First-principles data

Crystal & Symmetry & System & Theory & Result \\
\hline
BaCaTi$_2$O$_6$ & No. 123 & +2% [001] uniaxial strain & DFT (PBEsol) & V/N 12 Å3/atom \\
NbCrN & No. 129 & (001)-plane biaxial strain: -1.5% & DFT (PBE) & electronic DOS in a window of about ±0.2 eV centered on the Fermi energy 0.348 states/eV per atom; strain energy 11.47 meV per atom; avg. in-plane stress (+ = tension) -11.32 GPa \\
ScInGaAlO$_6$ & No. 146 & biaxially strained by +3% in the (0001) plane, cell otherwise fixed & DFT (PBE) & average nearest-neighbor distance 2.002 Å; distance from scandium to the closest atom in its first coordination shell 2.140 Å; longest Sc–X distance (X = first-shell neighbor) 2.199 Å \\
AlW & P3m1 & - & DFT (r2SCAN) & ρ$_{calc}$ 11.16 g cm⁻³; average nearest-neighbor distance 2.763 Å; lattice parameter a 2.817 Å; c 13.70 Å; average distance from the Al site to its 12 nearest neighbors 2.803 Å \\